Computed values

compound & space group & system & functional & remark & result \\
\hline
I atom transfer from adsorbed SiBrI3 to the Si-terminated TaSi2(10-12) surface, leaving SiBrI2* & - & - & harmonic transition-state theory on RPBE//rev-vdW-DF2 & - & log10 of the reactive sticking probability at 300 °C -10.1 \\
appearance of Cl⁺ from gaseous AlCl2(NSi2H6) under electron impact (co-products: AlCl(NSi2H6) + 2 e⁻) & - & - & r2SCAN-D4//ωB97X-D3(BJ) & not checked against measurements & thermochemical onset at 0 K 17.97 eV \\
H atom elimination from SeHI upon gas-phase electron capture to leave the SeI⁻ anion & - & - & CCSD(T)//ωB97X-D3(BJ) & not checked against measurements & thermochemical onset at 0 K 0.47 eV \\
reaction SiClN(CH3)2* → SiN(CH3)2* + Cl* on Si-terminated ZrSi2(021) (axes c < a < b) & - & - & RPBE//rev-vdW-DF2 & not checked against measurements & energy of reaction with all species adsorbed separately -1.02 eV \\
carbon (C) & Fd-3m, no. 227 & cleavage fracture on (111) planes, split where the atomic layer spacing is 1.54 Å & r2SCAN & - & largest magnetic moment on any atom after rigid separation by 1.05 Å 0.30 μ_B; largest magnetic moment on any atom after rigid separation by 1.4 Å 0.47 μ_B; largest magnetic moment on any atom after rigid separation by 1.9 Å 0.52 μ_B; largest magnetic moment on any atom after rigid separation by 2.6 Å 0.54 μ_B; largest magnetic moment on any atom after rigid separation by 3.6 Å 0.54 μ_B; largest site magnetic moment with the two halves moved rigidly far apart 0.54 μ_B \\
4H-SiC & P63mc & Si on C's site next to interstitial F, 4H polytype, charge +1, Cs symmetry, atom: the defect's Si, with 1 F and 3 Si as neighbours & r2SCAN & - & Einstein wavenumber ν̃_E in the stiffest direction with the remaining atoms held fixed 577 cm-1; Einstein-oscillator wavenumber ν̃_E for one atom vibrating along its second-stiffest axis in an otherwise rigid lattice 554 cm-1; single-atom vibrational frequency in the softest direction with all other atoms frozen 458 cm-1 \\
bixbyite yttria & - & O self-interstitial (O_i), charge +1, spin 1/2, about C1 symmetry, nucleus: Y with 7 O at 2.18 to 2.33 Å, 2.31 Å from the atom with the most spin & HSE06 & the isotropic part lacks core polarization & ⁸⁹Y principal hyperfine coupling constant (smallest in magnitude) 2.12 MHz; intermediate-magnitude principal value of the ⁸⁹Y hyperfine tensor 2.28 MHz; ⁸⁹Y principal hyperfine coupling constant (largest in magnitude) 2.49 MHz \\
gas-phase reaction CH3C(O)OH + Si(OCH3)(OSiH3)3 → Si(OH)(OSiH3)3 + CH3OC(CH3)O & - & second reactant: a molecular model of a methoxy group; surface modeled: silica & r2SCAN-D4//ωB97X-D3(BJ) & not checked against measurements & enthalpy of activation at 298 K (singlet pathway, from separated reactants) 209.7 kJ/mol \\
the reaction H2O* → OH* + H* on Si-terminated hexagonal MoSi2(10-11) & - & - & r2SCAN+rVV10//rev-vdW-DF2 & not checked against measurements & energy of reaction with all species adsorbed separately -1.37 eV \\
NH2NH adsorbed on Mo(110) precovered with 3.6 Br per nm² & - & 1.12 nm² cell & optB88-vdW//rev-vdW-DF2 & the same calculation in rev-vdW-DF2 missed its lab check on clean surfaces & formation energy referenced to gas-phase NH3 and H2 -0.22 eV; shift in adsorption energy vs. the clean surface (positive if weaker) 0.18 eV \\
tetragonal (P42/nmc) ZrO2 with Y on 18.8% of the cation sites and compensating vacancies on 4.69% of the O sites & - & stress-free, one quasi-random Zr26Y6O61 cell & r2SCAN & the tetragonal cell has distorted in this method; nearer to cubic than to tetragonal & pseudocubic lattice parameter, shortest axis 5.156 Å; length of the middle pseudocubic axis 5.158 Å; longest pseudocubic axis 5.163 Å \\
non-polar orthorhombic (Pbcn) Hf0.5Zr0.5O2 with Sb on 12.5% of the cation sites and compensating vacancies on 3.12% of the O sites & - & stress-free, one quasi-random Hf14Zr14Sb4O62 cell & HSE06 on r2SCAN+rVV10 geometries & not checked against measurements & energy above the polar orthorhombic phase (Pca2_1) 10.8 meV per formula unit \\
fcc iridium(111) electrodes sandwiching roughly 5 Å of melt-quenched TaN & - & energetically lowest of 3 small configurations, bottom layer first, close-packed directions parallel, twinned leads & r2SCAN & this method missed its lab check; a learned potential made the glass & W_sep (rigid) at the weakest rigid cut 2.57 J m⁻²; W_sep (relaxed) at the weakest rigid cut 1.18 J m⁻²; rigid work of separation between the lower Ir and the TaN 5.90 J m⁻²; rigid work of separation between the TaN and the upper Ir 6.00 J m⁻² \\
appearance of Cl⁺ from gaseous RuF2Cl2 under electron impact (co-products: RuF2Cl + 2 e⁻) & - & - & CCSD(T)//ωB97X-D3(BJ) & not checked against measurements; some of this molecule's thresholds have a large triples correction; a ground state's spin is unsure & thermochemical onset at 0 K 15.01 eV \\
w-GaN:Y with Y at 16.7% of cation sites & - & (0001) layer biaxially strained by +2%, one Ga40Y8N48 quasirandom cell, no configurational averaging & r2SCAN & not checked against measurements & unit-cell dimension a 3.358 Å; c-axis lattice constant 5.176 Å \\
SiO2 (amorphous, dried, strained and exposed Si, free OH: 1.4/nm²) & - & surface O atom (bonded to 3 Si; 3.7 Å below the adsorbate-free surface's top heavy atom) beside reacted SiPh(OMe)3 (split into C8H11O2Si (on O) and CH3O (on Si)), adsorption density 0.69 nm⁻² & r2SCAN ΔSCF on r2SCAN+rVV10 geometries & its lab check passed, but had no case like this; one small patch, and a learned potential made the glass; the surface is metastable, as it has a lower form; other products may be lower & O 1s core-level binding energy (CLBE, from the surface's pre-adsorption vacuum level, aligned to one measured peak) 539.06 eV; O 1s chemical shift referenced to the substrate's own O 1s line 0.89 eV; initial-state contribution to the O 1s core-level shift relative to the substrate peak 1.39 eV; final-state relaxation term in BE(O 1s) − BE(substrate O 1s) -0.50 eV \\
B2 ruthenium aluminide & Pm-3m, no. 221 & Ta at the Ru position (Ta_Ru) & PBEsol & not checked against measurements & relaxation volume 6.9 Å3; slope of the defect formation energy versus biaxial strain in the (001) plane (tensile positive) -99 meV/%; formation energy change per unit tensile strain under [100] uniaxial stress -34 meV/% \\
Cl on O's site in amorphous Ga2O3 & - & at an O site originally bonded to Ga at 1.79 Å, Ga at 1.86 Å, Ga at 1.98 Å & HISS & a learned potential made the glass; not checked against measurements; one site in one model; the ion has left its site, so it's more like an interstitial near a neutral vacancy; includes a lasting rearrangement of the glass & (+1/-1) transition level below the conduction band 0.66 eV \\
monolayer WSSe (Se-W-S from bottom to top) on monolayer WSe2 with AbA BcB stacking & - & sites labeled bottom to top, uppercase for anions and lowercase for cations, strained to the same lattice parameter & rev-vdW-DF2 & not checked against measurements & Δφ (electrostatic potential in vacuum, above minus below) -758.6 mV; interlayer shear mode of rigid layers 15.1 cm-1; rigid-layer LBM frequency 26.1 cm-1 \\
180° domain boundary on (11-20) in wurtzite GaN & - & armchair IDB, ε_11 = ε_22 = -2% (3 = polar axis) & r2SCAN+rVV10 & this method missed its lab check & dilatation normal to the domain wall 6 pm \\
copper (Cu) & Fm-3m, no. 225 & (111) cleavage through a layer of substitutional Ti on Cu sites, 1 Ti per 4 primitive in-plane unit cells (planar density 4.52 × 10¹⁴ cm⁻²), electrically neutral cell, fracture plane between layers initially 2.06 Å apart & r2SCAN & - & normal traction T_n at rigid opening δ = 2.2 Å 3.80 GPa \\
O-vacancy defect near the interface of an amorphous Al2O3 film on amorphous InGaZn4O7 & - & z = 1.9 Å into a-Al2O3 (z = 0 at interface 1), bonding neighbors: 4 Al, E_F = 0 at the a-InGaZn4O7 VBM, O2 molecules as chemical potential reference & HISS & one site in one model; not converged with the cell's size; a lower structure may be missing; not checked against measurements & formation energy for a defect charge of +2 -2.91 eV \\
gaseous NiCl2(NMe3)⁻ & - & doublet, anion of: dichloro(trimethylamine)nickel & ωB97X-D3(BJ) & - & shortest center-to-ligand Ni-Cl distance 2.234 Å; center-to-ligand d_max(Ni–Cl) 2.257 Å; Ni–N separation 2.133 Å; chlorine–nickel–chlorine angle 155 degrees; smallest Cl–Ni–N valence angle 99 degrees; maximum Cl–Ni–N valence angle 106 degrees \\
the fifth intermediate in the aqueous cleavage of the Si-O bond of Si(OSi(OH)3)F2-OSi(OH)3 (a cluster model of SiO2) by F⁻ & - & 3 further explicit waters, etchant at 1 mol/L, associative path; at this point: adduct & ωB97M-V/SMD//B3LYP-D4 & - & Si-O WBO (bond to leaving group) 0.27; IAO net charge q(Si) of the central atom 1.95 e; IAO atomic charge on the departing O atom -0.86 e \\